compound; space group; theory; B_0 [GPa]
LiYRhSb; F-43m; PET-MAD-S 1.6 (machine-learned potential); 96
tetragonal ordered Mg0.8Zn0.2Se; I-4m2, #119; PBEsol; 50
Sn2PbSiO8; Cmm2; PET-OMAD-S (machine-learned potential); 190
tetragonal SrMg2PtGe; I4mm, #107; PET-OMat-S (machine-learned potential); 56
rhombohedral Lu2InS; R-3m, #166; PBEsol; 81
cubic PdC2; Pa-3, #205; SevenNet-l3i5 (machine-learned potential); 177
trigonal ordered Al0.25Ga0.75OF; P3m1, #156; r²SCAN+D3(BJ); 174
orthorhombic Zr3NbTi4Ge4; Amm2, #38; PET-OMat-S (machine-learned potential); 130